1. GdBrCl in Pm, No. 6: r²SCAN+rVV10 fit to orders, Monte Carlo magnetic transition temperature from a fit to the energies of spin configurations 140 K